Simulation summary

compound	symmetry	system	functional	remark	ω$_{max}$(Γ) [cm^-1]
PtCo3Si8	Cmmm	-	SevenNet-0 (machine-learned potential)	without LO-TO splitting	389
CrNb$_2$CN$_2$	P$\bar{3}$m1	-	MACE-MPA-0 (machine-learned potential)	without LO-TO splitting	453
Y-Pd-Hg compound YPdHg	P$\bar{6}$2m	-	PET-MAD-S 1.6 (machine-learned potential)	without LO-TO splitting	144
Ag7Cu	Fm-3m	-	EAM (force field)	without LO-TO splitting	189
Nb-Mo compound NbMo$_3$	Immm	-	PET-OMat-S (machine-learned potential)	without LO-TO splitting	263
In$_3$AsS$_3$	P2$_1$/m	-	PBEsol	without LO-TO splitting	330
Rb2SbSeCl5	I4mm	-	PET-MAD-S 1.6 (machine-learned potential)	without LO-TO splitting	290
Sc4ZnCdGa2	P4/mmm	-	SevenNet-0 (machine-learned potential)	without LO-TO splitting	171
InAl$_2$Ga$_2$N$_3$As$_2$	Cm	-	SevenNet-l3i5 (machine-learned potential)	without LO-TO splitting	561
C6H2F4	P21/c	at 4 GPa	r2SCAN+D3(BJ)	without LO-TO splitting	3291
ruthenium cobalt silicide Ru$_6$CoSi$_7$	P4/mmm	-	PBEsol	without LO-TO splitting	478
Cu5Zn4Al	P4/mmm	-	PET-OMAD-S (machine-learned potential)	without LO-TO splitting	289
rorisite (CaFCl)	-	(001)-plane biaxial strain: -2.4%	HSE06	without LO-TO splitting	359
Pt2Cu3	I4/mmm	-	PET-MAD-S 1.6 (machine-learned potential)	without LO-TO splitting	232
BiGaTeO$_6$	P312	-	PET-OMAD-S+D3(BJ) (machine-learned potential)	without LO-TO splitting	682
palladium platinum nickel germanide PdPtNi$_2$Ge$_2$	P4mm	-	SevenNet-0 (machine-learned potential)	without LO-TO splitting	268
gold indium bismuth selenide AuIn$_2$BiSe$_2$	I$\bar{4}$m2	-	PBEsol	without LO-TO splitting	183
Cs$_2$LiNF$_6$	Fm$\bar{3}$m	at p = 9 GPa	r2SCAN	without LO-TO splitting	473
uranium iridium silicide UIrSi$_2$	Immm	-	PET-OMat-S (machine-learned potential)	without LO-TO splitting	469
Ta-Ti-Mo compound TaTi$_2$Mo$_3$	I4/mmm	-	PBEsol	without LO-TO splitting	264
Mg$_2$Pb$_5$S$_5$Se$_2$	Cm	-	PET-OMat-S (machine-learned potential)	without LO-TO splitting	253
strontium lanthanum zinc silicide SrLaZn$_2$Si$_2$	P$\bar{3}$m1	-	PBEsol	without LO-TO splitting	319
Pt7Si	Fm-3m	-	GFN1-xTB (tight binding)	without LO-TO splitting	165
Al-Pt-Pd compound Al$_5$PtPd$_2$	I4/mmm	-	HISS	without LO-TO splitting	359
gallium cobalt fluoride GaCoF$_6$	R$\bar{3}$	-	CHGNet 0.3.0 (machine-learned potential)	without LO-TO splitting	509
C7H8O2Te	P-1	-	r2SCAN+D3(BJ)	without LO-TO splitting	3226
Cd2Hg3S2Te3	Imm2	-	PET-OMat-S (machine-learned potential)	without LO-TO splitting	171
vanadium tungsten silicide V$_2$WSi$_6$	C222	-	HSE06	without LO-TO splitting	471
cesium barium phosphide CsBaP	F$\bar{4}$3m	-	LDA	without LO-TO splitting	177
MgLu2SiO6	R-3	-	MACE-MPA-0 (machine-learned potential)	without LO-TO splitting	690
Y-Ir-Ni compound Y$_4$IrNi$_3$	I4/mmm	-	SevenNet-l3i5 (machine-learned potential)	without LO-TO splitting	205
Ni-Pd-In-Bi compound NiPd$_3$InBi	P3m1	-	PET-OMat-S (machine-learned potential)	without LO-TO splitting	171